Calculated properties

| Crystal | Space group | Method | Result |
|---|---|---|---|
| Sr$_2$MnO$_3$F | P4/nmm | r2SCAN+U | averaged Sr self-IFC 122 N/m; averaged Mn self-IFC 335 N/m; averaged O self-IFC 165 N/m; averaged F self-IFC 44 N/m |
| Na$_2$ZnSn$_2$S$_6$ | Fdd2 | r2SCAN+rVV10 | averaged Na self-IFC 29 N/m; averaged Zn self-IFC 110 N/m; averaged Sn self-IFC 243 N/m; averaged S self-IFC 126 N/m |
| CsHoCdTe$_3$ | Cmcm | r2SCAN+rVV10 | averaged Cs self-IFC 24 N/m; averaged Ho self-IFC 85 N/m; averaged Cd self-IFC 84 N/m; averaged Te self-IFC 83 N/m |
| SrGaO(BO$_3$) | Pccn | r²SCAN | averaged Sr self-IFC 121 N/m; averaged Ga self-IFC 404 N/m; averaged B self-IFC 620 N/m; averaged O self-IFC 310 N/m |
| Na$_2$HfSi$_2$O$_7$ | P$\bar{1}$ | r²SCAN | averaged Na self-IFC 44 N/m; averaged Hf self-IFC 411 N/m; averaged Si self-IFC 748 N/m; averaged O self-IFC 310 N/m |
| Cs$_2$IrOCl$_5$ | Cmcm | r2SCAN+rVV10 | averaged Cs self-IFC 31 N/m; averaged Ir self-IFC 487 N/m; averaged O self-IFC 226 N/m; averaged Cl self-IFC 87 N/m |
| X2-Sc2SiO5 | C2/c | r²SCAN | averaged Sc self-IFC 249 N/m; averaged Si self-IFC 748 N/m; averaged O self-IFC 282 N/m |
| LaAuO$_2$ | P6$_3$/mmc | r²SCAN | averaged La self-IFC 169 N/m; averaged Au self-IFC 188 N/m; averaged O self-IFC 167 N/m |
| V$_5$Se$_4$ | C2/m | r²SCAN | averaged V self-IFC 146 N/m; averaged Se self-IFC 131 N/m |
| Ba$_2$Mn$_2$O$_5$ | Pbam | r2SCAN+U | averaged Ba self-IFC 128 N/m; averaged Mn self-IFC 281 N/m; averaged O self-IFC 144 N/m |
| cobalt silicofluoride (CoSiF$_6$) | R$\bar{3}$ | r2SCAN+U | averaged Co self-IFC 198 N/m; averaged Si self-IFC 616 N/m; averaged F self-IFC 192 N/m |
| RhNbO$_4$ | P2/c | r²SCAN | averaged Rh self-IFC 463 N/m; averaged Nb self-IFC 386 N/m; averaged O self-IFC 230 N/m |